First-principles data

compound, space group, system, theory, E_surf [J/m^2]
hexagonal BTe, No. 194, (0001) surface plane, r²SCAN+rVV10, 0.15